Computed values

## N₂ on Ru(0001) precovered with 1.3 ethylbenzene molecules per nm², 1.59 nm² cell, PhEt: ethylbenzene
r²SCAN+rVV10//rev-vdW-DF2 results
remark: the same calculation in rev-vdW-DF2 missed its lab check on clean surfaces; the clean surface's cell may differ in width
change in adsorption energy from the clean surface (positive if weaker): 0.03 eV

## CH3 adsorbed on Mo(110) precovered with 2.3 (Cp) per nm², 1.75 nm² cell
r²SCAN+rVV10//rev-vdW-DF2 results
remark: the same calculation in rev-vdW-DF2 missed its lab check on clean surfaces; the clean surface's cell may differ in width
change in adsorption energy from the clean surface (positive if weaker): 0.06 eV